First-principles data

Q: What does LAK + Boltzmann transport with a constant mean free path give for MoCoB (Pnma) (r2SCAN structure, axes b < a < c) (remark: the same calculation in r2SCAN missed its lab check)?
A: The ordinary low-field Hall coefficient RH for B ∥ a at 295 K (negative for electrons) is 6.29 ×10⁻¹⁰ m³/C, the ordinary Hall effect (OHE) coefficient in a weak b-axis magnetic field at 295 K (negative for electrons) is 5.74 ×10⁻¹⁰ m³/C, the weak-field ordinary Hall constant at 295 K for a c-axis field (positive if hole-like) is -5.38 ×10⁻¹⁰ m³/C and the low-field ordinary Hall constant at 295 K, averaged over field directions (positive if hole-like) is 2.21 ×10⁻¹⁰ m³/C.